| crystal | symmetry | case | functional | remark | result |
|---|---|---|---|---|---|
| Ru(0001)-(2×2) with 0.25 ML of O in hcp sites | - | Ru atom (bonded to 7 C, and to 3 Ru of the surface) of intact adsorbed tricarbonyl(2,3-dimethylbutadiene)ruthenium, 0.99 nm⁻² coverage | PBEsol ΔSCF on r²SCAN+rVV10 geometries | not checked against measurements; at best metastable, as a reacted form is lower; less sure for a transition metal in a compound | core-level Ru 3d5/2 binding-energy shift (relative to Ru bonded to 7 C in gaseous Ru(dmbd)(CO)3, after adding the adsorbate-free surface's work function) -1.29 eV |
| SiO$_{2}$ in the amorphous state | - | one CH4 molecule, most favorable site in one cell, center to nearest glass atom 3.24 Å before insertion, shortest contact after insertion 2.65 Å for H–O, no thermal motion | r²SCAN+rVV10 | a learned potential made the glass | 7th largest harmonic wavenumber of the guest species with the host immobilized 1320 cm^-1; 8th largest harmonic wavenumber of the guest species with the host immobilized 1310 cm^-1; 9th largest harmonic wavenumber of the guest species with the host immobilized 1310 cm^-1; 10th largest harmonic wavenumber of the guest species with the host immobilized 200 cm^-1; 11th largest harmonic wavenumber of the guest species with the host immobilized 150 cm^-1; 12th largest harmonic wavenumber of the guest species with the host immobilized 130 cm^-1 |
| TaRuTe4 | Pmn21 | r2SCAN structure, axes a < b < c | PBEsol + Boltzmann transport with a constant mean free path | the same calculation in r2SCAN missed its lab check; without dispersion, so weakly bound layers or chains may lie too far apart; so anisotropic that a polycrystal's value can lie far from the mean | apparent charge-carrier density from the modulus of the mean Hall constant at 295 K 0.344 ×10²² cm⁻³; μ$_{Hall}$/ℓ (T = 295 K, MFP ℓ in nm) 3.51 cm²/(V s) |
| InGaZnO$_{4}$ in the amorphous state | - | O atom (bonded to 2 In, 1 Ga and 1 Zn; 3.07 Å from the defect) at an O vacancy holding two H (charge +2; as one H on metal and a hydroxyl; the missing O was bonded to 1 In, 1 Ga and 1 Zn; nearest metals Zn at 1.9 Å, Ga at 2.0 Å, In at 2.5 Å, Ga at 2.7 Å and Ga at 3.1 Å) | LAK on r²SCAN geometries | such values missed their lab check; a learned potential made the glass | C_Q (e²qQ/h) of ¹⁷O -1.89 MHz |
| Sr-site co-substituted SrTiO$_{3}$ perovskite (1 Bi + 1 Na, 4-f.u. cell) | - | most stable configuration found, fully relaxed, Pm symmetry, pseudocubic a ≤ b ≤ c, clamped single-domain values at 0 K | PBEsol | the same calculation in r2SCAN+rVV10 missed its lab check; the cell is polar, so this may be a frozen ferroelectric's response; omits the quantum motion that keeps real SrTiO3 non-polar | lowest principal value of the static dielectric constant κ 31.1; middle principal value of the diagonalised static permittivity tensor 80.2; largest principal static dielectric constant 95.1 |
| bare m-ZrO$_{2}$(-111) with adsorbed PH$_{3}$ | - | non-dissociative adsorption, θ = 0.75 nm⁻² | ωB97M-V//r²SCAN+rVV10 | not checked against measurements | adsorption energy, defined as E(adsorbate/surface) − E(surface) − E(free adsorbate) -0.71 eV |
| gaseous IrF2(OH) | - | name: difluoro(hydroxo)iridium | binary-encounter-Bethe (BEB) theory on Hartree-Fock orbitals with an ωB97M-V threshold | not checked against measurements; Hartree-Fock's electronic state may differ from DFT's | rate coefficient for ionization by electron impact (Maxwell–Boltzmann distribution, k_BT_e = 2 eV) 6.1e-17 m³/s; rate coefficient for ionization by electron impact (Maxwell–Boltzmann distribution, k_BT_e = 3 eV) 6.7e-16 m³/s; rate coefficient for ionization by electron impact (Maxwell–Boltzmann distribution, k_BT_e = 5 eV) 5.8e-15 m³/s; rate coefficient for ionization by electron impact (Maxwell–Boltzmann distribution, k_BT_e = 10 eV) 4e-14 m³/s |
| clean Si(111)-2×2 with adatoms | - | band of the Si-H stretch of SiH bonded to four Si (one mode per cell) at the reacting site after the step SiH3CH3(g) → SiH2CH3* + H* (at an adatom and the nearest rest atom (bare Si and bare Si)), 1.5 nm² cell | PBEsol | not checked against measurements; the product may have lower forms | out-of-plane IR intensity per cell 47 km/mol |
| cyclo[CCCHCH(O)CHCH]* → cyclo[CCCCHCH(O)CH]* + H* on Mo(110) | - | - | rev-vdW-DF2 | this method missed its lab check | activation energy from the adsorbed reactant 1.34 eV |
| TiOsGe (titanium osmium germanide) | Ima2, no. 46 | r2SCAN-optimized geometry with lattice parameters c < a < b | HSE06 + Boltzmann transport with a constant mean free path | the same calculation in r2SCAN missed its lab check; the mean Hall coefficient's sign depends on the scattering that is assumed; so anisotropic that a polycrystal's value can lie far from the mean | low-field Hall coefficient R$_{0}$ for H ∥ a at T = 295 K -0.218 ×10⁻¹⁰ m³/C; low-field Hall coefficient R$_{0}$ for H ∥ b at T = 295 K 17.1 ×10⁻¹⁰ m³/C; low-field ordinary Hall coefficient R$_{H}$ at 295 K for B ∥ c -3.81 ×10⁻¹⁰ m³/C; ordinary R$_{H}$ at 295 K (low-field limit, directional average, negative if electron-like) 4.35 ×10⁻¹⁰ m³/C |
| CN* ⟶ C* + N* on CoSi$_{2}$(111) with Si termination | - | - | r²SCAN+rVV10//rev-vdW-DF2 | the same calculation in rev-vdW-DF2 missed its lab check; a much lower path may exist | activation energy from the adsorbed reactant 2.52 eV |
| gaseous Ti(NMe2)(OH)3 | - | name: (dimethylamido)trihydroxotitanium | r²SCAN-D4//ωB97X-D3(BJ) | not checked against measurements | IE_v 8.11 eV; adiabatic ionisation energy 7.32 eV; EA (adiabatic) 0.07 eV; vertical detachment energy (VDE) of the anion 0.67 eV |
| zinc- and zirconium-codoped wurtzite AlN, with 8.33% and 8.33% of cation sites occupied, respectively | - | (0001)-oriented film at +3% biaxial strain, single Al$_{40}$Zn$_{4}$Zr$_{4}$N$_{48}$ special quasirandom structure, monodomain | r2SCAN | not checked against measurements | C$_{11}$ 313 GPa; C$_{12}$ 104 GPa; C$_{13}$ 109 GPa; C$_{33}$ 242 GPa; C$_{44}$ 117 GPa |
| 2H-WS$_{2}$ | - | Ge-on-W substitution | r²SCAN+rVV10 with HSE06 band edges | - | max. stable charge state q 0.00 e; lowest stable defect charge state -2 e |
| non-crystalline Al$_{2}$O$_{3}$ carrying 7.2 OH per nm² of surface | - | C atom (bonded to 3 H and N) of intact adsorbed HNEtMe, 0.90 nm⁻² coverage | r²SCAN ΔSCF on r²SCAN+rVV10 geometries | not checked against measurements; one small patch, and a learned potential made the glass; the surface is metastable, as it has a lower form | core-level C 1s binding-energy shift (relative to C bonded to 3 H and N in gaseous HNEtMe) 0.05 eV; initial-state part of the C 1s shift (relative to C bonded to 3 H and N in gaseous HNEtMe) 1.06 eV; final-state (screening) part of the C 1s shift (relative to C bonded to 3 H and N in gaseous HNEtMe) -1.01 eV |
| AlN (aluminum nitride) | P6$_{3}$mc, no. 186 | primary knock-on nitrogen atom, B4 (wurtzite) structure, knock-on atom with 4 bonds to Al, 192-atom box at 0 K, knock-on direction [0.45 -1 0.55 0.56], 32° from aiming at a first neighbour, Al atom at forward distance 1.6 Å and lateral offset 1.0 Å | r²SCAN molecular dynamics | not checked against measurements | excess energy of the relaxed damaged cell over the undamaged cell following a recoil of 22.6 eV 9.50 eV; excess energy of the relaxed damaged cell over the undamaged cell following a recoil of 24.8 eV 9.51 eV |
| monoclinic HfO2 | P21/c | F on O's site next to Si on Hf's site, in its lowest form at each charge | HSE06 | the supercell may bias an open shell's anisotropy; a charge isn't stable at this strain; not checked against measurements | ε(+1/0) − E$_{VBM}$ at ΔV/V = +1.5% (hydrostatic) 4.660 eV; defect level E(+1/0) − E$_{v}$, (001) biaxial strain of -2% 5.158 eV; defect level E(+1/0) − E$_{v}$, (001) biaxial strain of +2% 4.480 eV; (+1/0) charge transition level above the VBM at +1% strain under uniaxial stress along [100] 4.654 eV |
| gaseous SnCl3(OiPr)⁻ | - | doublet, anion of: trichloro(isopropoxo)tin | ωB97X-D3(BJ) | - | max. Hirshfeld spin on any one Cl atom 0.21; Hirshfeld spin population of the OiPr group 0.04 |